Simulation summary

| Compound | Symmetry | Case | Method | Remark | Vacuum work function [eV] |
|---|---|---|---|---|---|
| Ni$_4$Pd$_4$Rh | I4/mmm, No. 139 | (1 1 0) surface plane, slab thickness = 22.4 Å | GGA-PBEsol | - | 5.05 |
| ZrNCl (zirconium nitride chloride) | - | C-for-N substitution (C$_\text{N}$) in a sheet, 1/8 substitution | r²SCAN | - | 6.91 |
| Mo$_8$Ta$_3$W | Immm, No. 71 | (0 0 1) surface plane, slab thickness = 14.3 Å | BLYP | - | 3.33 |
| Mo$_5$V$_2$ | C2/m, No. 12 | (0 0 1) surface plane, slab thickness = 6.8 Å | GGA-PBEsol | - | 3.84 |
| Ru3RhAl4 | P4/mmm | (110) surface, 6.3 Å film | GGA-PBEsol | - | 4.80 |
| FeTa$_4$Zn | P4/mcc, No. 124 | (1 0 1) surface plane, slab thickness = 7.8 Å | GGA-PBEsol | - | 4.44 |
| La2AuCu | - | (110) film, about 8 Å thick (on the ordered crystal's own axes), with Pt for the outermost Au | r²SCAN | - | 2.91 |
| Heusler InCu2Ce | - | (110)-oriented surface, 9.4 Å film | GGA-PBEsol | - | 3.24 |
| N$_2$TaW | Cmc2$_1$, No. 36 | (1 1 0) surface plane, slab thickness = 12.2 Å | HSE | - | 3.77 |
| VW | - | film, in (100) orientation,, ~8 Å thick, outermost V replaced by Ta | r²SCAN | - | 4.07 |
| Ta2MoCo | P4/mmm | (110) surface, 6.7 Å film | SG4 | - | 4.57 |
| BCCuY | P4/nmm, No. 129 | (1 0 0) surface plane, slab thickness = 5.3 Å | r²SCAN+rVV10 | - | 3.76 |
| CaCo$_2$Si$_2$ | I4/mmm, No. 139 | (1 0 0) surface plane, slab thickness = 11.5 Å | HSE | - | 4.01 |
| Ni$_2$SbSc | P6$_3$/mmc, No. 194 | (10$\bar{1}$0) surface plane, slab thickness = 7.2 Å | GGA-PBEsol | - | 3.74 |
| Al$_3$CoSn$_2$Zr$_3$ | P$\bar{6}$2m, No. 189 | (10$\bar{1}$0) surface plane, slab thickness = 12.1 Å | HSE | doubtful | 3.78 |
| AsCuO$_2$ | - | neutral Cu-site vacancy (V$_\text{Cu}$) in a sheet, simulation box of 32 atoms | DFT-LDA | doubtful | 5.33 |